DFT results

Within r2SCAN+U, CaMnGe₂O₆ in C2/c, no. 15 is found to have a mass density of 4.50 g cm⁻³ and an energy relative to competing phases of -12 meV per atom.
Within r²SCAN, potassium tellurate(IV) in P3̄, no. 147 is found to have a mass density of 3.49 g cm⁻³, an energy relative to competing phases of -104 meV per atom and a cohesive energy (E_coh) of 3.72 eV/atom.
MnFe3Si4 in R3 was studied in r²SCAN, where its mass density equals 6.25 g cm⁻³, its energy relative to competing phases equals 26 meV per atom, its cohesive energy (E_coh) equals 4.77 eV/atom and its density of states at the Fermi level equals 0.53 per eV per atom.
orthorhombic magnesium germanium nitride in Pna2₁, no. 33 was studied in r²SCAN, where its mass density equals 4.42 g cm⁻³, its energy relative to competing phases equals -255 meV per atom and its cohesive energy (E_coh) equals 4.53 eV/atom. Experiment gives MgGeN2 (Pna21) a density of 4.41 g/cm³ (X-ray density, X-ray powder diffraction).
Within r²SCAN, Fe3Pt4Ga in Pmmm is found to have a mass density of 14.96 g cm⁻³, an energy relative to competing phases of 31 meV per atom, a cohesive energy (E_coh) of 5.33 eV/atom and a density of states at the Fermi level of 0.46 per eV per atom.
Within HSE06, BaW₂O₆ in Pmma, no. 51 is found to have a mass density of 8.08 g cm⁻³ and an energy relative to competing phases of 104 meV per atom.
Within r2SCAN+rVV10, La4Pd3Te in P63/mmc is found to have a mass density of 7.17 g cm⁻³, an energy relative to competing phases of 88 meV per atom, a cohesive energy (E_coh) of 5.08 eV/atom and a density of states at the Fermi level of 0.30 per eV per atom.
Ca₃Pt₃Al in Cmcm, no. 63 was studied in r²SCAN, where its mass density equals 7.93 g cm⁻³, its energy relative to competing phases equals 23 meV per atom, its cohesive energy (E_coh) equals 4.87 eV/atom and its density of states at the Fermi level equals 0.39 per eV per atom.
BaAgIn2Sn in I4mm was studied in r²SCAN, where its mass density equals 6.92 g cm⁻³, its energy relative to competing phases equals -26 meV per atom, its cohesive energy (E_coh) equals 3.09 eV/atom and its density of states at the Fermi level equals 0.23 per eV per atom.
C14 TiZn₂ in P6₃/mmc, no. 194 was studied in r²SCAN, where its mass density equals 6.69 g cm⁻³, its energy relative to competing phases equals -54 meV per atom, its cohesive energy (E_coh) equals 2.82 eV/atom and its density of states at the Fermi level equals 0.47 per eV per atom.
CaPtAl₆ in P4/mmm, no. 123 was studied in r²SCAN, where its mass density equals 4.26 g cm⁻³, its energy relative to competing phases equals 20 meV per atom and its density of states at the Fermi level equals 0.31 per eV per atom.
Within r²SCAN, BaInAlTe₄ in P4/nbm, no. 125 is found to have a mass density of 4.90 g cm⁻³, an energy relative to competing phases of 0 meV per atom and a cohesive energy (E_coh) of 3.48 eV/atom.